formula  symmetry  system  theory  remark  result
tellurantimony (antimony(III) telluride)  -  Sb-site Pt  r2SCAN+rVV10 with HSE06 band edges  an unsure finite-size correction; spin-orbit coupling matters here, and is left out; less sure for a partly filled d or f shell; a lower state may be missing; this method missed its lab check  transition level (+1/-1) above E_v 0.18 eV; transition level (+1/-1) below E_c 0.26 eV
Ti(CH₃)Cl₃* + SiCl₃* → Ti(CH₃)Cl₂* + SiCl₄* on Si-terminated C49-phase TiSi₂(021), indexed in the a < c < b setting  -  -  harmonic transition-state theory on RPBE//rev-vdW-DF2  the surface itself rearranges; the path may rise further; only an estimate, as no saddle converged; further bonds break past the saddle  log10 of the reverse reaction rate per site in s⁻¹ at unit coverages and 300 °C 11.8
SiO2 on Si0.5Ge0.5(001) strained to Si  -  Si dangling bond (backed by two Si and one Ge, a centre of the Pb family) near the interface, 0.9 Å into the Si0.5Ge0.5 from interface 1, total charge 0, reaction: Si-H + H′2 → Si-H′ + HH′  r2SCAN  one path at one site in one model; the same calculation in HSE06 missed its lab check  activation energy of the forward reaction 2.48 eV
amorphous gallium-zinc oxide (2:1 Ga:Zn)  -  Zn atom (neighbours O at 1.93, 1.94, 1.99 and 2.05 Å; nearest metal Zn at 2.68 Å; 2.5 Å from the defect) at interstitial H (charge +1; as a hydroxyl; nearest metals Ga at 2.4 Å, Zn at 2.5 Å, Ga at 2.6 Å, Ga at 3.0 Å and Ga at 3.1 Å)  r2SCAN  such values missed their lab check; a learned potential made the glass; the sign means little, as η is near 1  ⁶⁷Zn quadrupolar coupling constant C_Q -18.0 MHz; quadrupole asymmetry parameter η 0.90
NiAl  Pm-3m  randomly placed Ta atoms on Al sites, 11.8 per 100 lattice sites, or 24% of the Al sites, begun with parallel moments  r2SCAN on PBEsol geometries  this functional tends to overestimate metals' moments  g(E_F), electronic density of states per atom at the Fermi level 0.51 states/(eV atom)
Mg-Sn codoped zincblende GaN with 12.5% and 12.5% of the cations replaced, respectively  -  fully relaxed, single Ga₃₆Mg₆Sn₆N₄₈ SQS  PBEsol  not checked against measurements  relative energy (wurtzite phase = 0) -3.0 meV per formula unit
bulk CdF2  Fm-3m  etch reaction CdF2(s) + TMEDA(g) → CdF2(TMEDA)(g) (TMEDA = tetramethylethylenediamine)  RPBE//r2SCAN+rVV10  only r2SCAN+rVV10 has a lab check's verdict  ΔE_rxn per atom removed (overall reaction) 0.60 eV
hydroxylated bixbyite In₂O₃(111) at a bridging-OH density of 3.4 nm⁻²  -  reaction O-H* + SiCl4 → O-SiCl3* + HCl (first ligand exchange), 1.78 nm² surface cell  r2SCAN+rVV10  the saddle covers only a later part of the step  saddle-point distance R(H···Cl) of the bond formed in the reaction 1.42 angstrom; saddle-point distance R(Si···O) of the bond formed in the reaction 1.59 angstrom; TS bond length of the scissile O-H bond 1.42 angstrom; TS bond length of the scissile Si-Cl bond 3.78 angstrom
uncoated MgO(100) substrate  -  ordered monolayer of C6H6O (R-OH → RO* + H*, R = phenyl, H* on a surface anion), coverage 3.79 molecules nm⁻², 2 per surface cell  r2SCAN+rVV10 on rev-vdW-DF2 geometries  not checked against measurements; protons moved, so the layer isn't quite the equation's product  monolayer formation energy per molecule from the uncoated substrate and the vapor (negative values favorable) -1.28 eV
Ni in place of Si at the MoSi₂(110) (tetragonal) / TiN(111) (Ti-terminated) coincidence interface  -  Γ = 1/0.71 atoms/nm², 4:9 interface supercell, twisted by 0.1°, TiN lattice strained 0.9% and 0.6%  r2SCAN  this method missed its lab check; an idealized interface, with no sites tried inside the TiN; the conductor would break within itself first  Rice-Wang embrittlement energy per solute atom, signed negative for embrittlers and positive for cohesion enhancers, solute ending up on the MoSi₂ fracture surface -0.63 eV; ΔW_sep (solute on the MoSi₂ fracture surface) -0.14 J/m^2
rock-salt MgO with 4 Zn for Mg in 16 formula units  -  one quasi-random cell, stress-free  r2SCAN+rVV10  not checked against measurements  energy ΔE relative to a phase-separated mixture of 0.75 MgO (B1) and 0.25 ZnO (B4) 34.3 meV per formula unit
elementary step Mo(CH₂CHCHCH₂)₃* → Mo(CH₂CHCHCH₂)₂(CH₂CHCCH₂)* + H* on H-covered Mo(110) with 11.4 preadsorbed H atoms per nm²  -  1.75 nm² surface supercell  rev-vdW-DF2  this method missed its lab check on clean surfaces' barriers; the clean surface was searched harder than the layer  ΔE_TS relative to the clean surface (gas-phase reference for both) 3.10 eV